Computed values

According to r²SCAN, Sc3YN2 (space group P63/mmc, hexagonal) (biaxially strained by +2.4% in the (0001) plane, cell otherwise fixed) has an average nearest-neighbor distance ⟨dNN⟩ of 2.431 Å, a minimum first-shell distance around N of 2.232 Å and a maximum first-shell N–neighbour separation r_max of 2.335 Å.
According to HSE06, LiVPtHg (space group F-43m) (on the lattice of LiVPtZn) has an average nearest-neighbor distance ⟨dNN⟩ of 2.584 Å and a mean Hg-site bond distance (CN = 8) of 2.584 Å.
According to HSE06, ordered Sr0.5Ca0.5Ti2O5 (space group P1, triclinic) (biaxially strained by -3% in the (100) plane, cell otherwise fixed) has an average nearest-neighbor distance ⟨dNN⟩ of 1.873 Å, a minimum first-shell distance around Ti of 1.773 Å and a maximum first-shell Ti–neighbour separation r_max of 1.990 Å.
According to HSE06, SrTa2O6 (space group P4/mmm, tetragonal) (biaxially strained by +2% in the (001) plane, cell otherwise fixed) has an average nearest-neighbor distance ⟨dNN⟩ of 2.067 Å, a minimum first-shell distance around Ta of 1.917 Å and a maximum first-shell Ta–neighbour separation r_max of 2.062 Å.
According to GGA-PBEsol, CsH (space group Pm-3m, cubic) (biaxially strained by +3% in the (111) plane, cell otherwise fixed) has an average nearest-neighbor distance ⟨dNN⟩ of 3.230 Å, a minimum first-shell distance around H of 3.230 Å and a maximum first-shell H–neighbour separation r_max of 3.317 Å.
According to r²SCAN, Ti3Mo5 (space group Im-3m) (on the lattice of V3Mo5) has an average nearest-neighbor distance ⟨dNN⟩ of 2.674 Å and a mean Ti-site bond distance (CN = 8) of 2.674 Å.
According to HSE06+D3, C6H14N4O6 (space group P21/c, monoclinic) (biaxially strained by +4.5% in the (100) plane, cell otherwise fixed) has an average nearest-neighbor distance ⟨dNN⟩ of 1.098 Å, a minimum first-shell distance around C of 1.088 Å and a maximum first-shell C–neighbour separation r_max of 1.342 Å.
According to r²SCAN, GaB2As3 (space group P63mc) (on the lattice of AlB2As3) has an average nearest-neighbor distance ⟨dNN⟩ of 2.147 Å and a mean Ga-site bond distance (CN = 4) of 2.350 Å.
According to r²SCAN, Mo3C2 (space group P4/mbm, tetragonal) (in the Mo3B2 lattice) has an average nearest-neighbor distance ⟨dNN⟩ of 2.230 Å and an average C-site bond length (first coordination sphere) of 2.226 Å.
At the r²SCAN level, ZrVMoN3 (space group I4mm, tetragonal) (in the ZrTiMoN3 lattice) (remark: doubtful: the cells may be in different spin or electronic states, so their differences needn't come from the stated change) shows an average nearest-neighbor distance ⟨dNN⟩ of 2.103 Å and a mean V-site bond distance (CN = 6) of 2.201 Å.
According to r²SCAN, ordered Mg0.25Zn0.75O (space group Pmc21, orthorhombic) ([010], [001] shear strain component = +4.5%) has an average nearest-neighbor distance ⟨dNN⟩ of 1.969 Å, a minimum first-shell distance around O of 1.955 Å and a maximum first-shell O–neighbour separation r_max of 1.990 Å.
According to r²SCAN, WIr (space group Cmmm) (+3% shear strain between [001] and [100]) has an average nearest-neighbor distance ⟨dNN⟩ of 2.666 Å, a minimum first-shell distance around Ir of 2.669 Å and a maximum first-shell Ir–neighbour separation r_max of 2.802 Å.